1. MgO(1 1 0) surface, 8.9 Å film: revPBE calculated minimum direct band gap 2.166 eV [lab value: bulk MgO (magnesia, Fm-3m): band gap 7.8 eV]
2. ordered Sn₀.₂₅Ge₀.₇₅(101̄0) surface (space group P3̄m1, #164), 14.4 Å film, hydrogen-capped: r²SCAN calculated minimum direct band gap 0.370 eV
3. rutile TiO₂: GGA-PBE calculated minimum direct band gap 1.946 eV [lab value: smallest direct gap 3.2 eV (rutile)]
4. Sr₃P₄(0 1 0) surface (space group Fdd2, #43), 12.9 Å film: GGA-PBEsol calculated minimum direct band gap 0.911 eV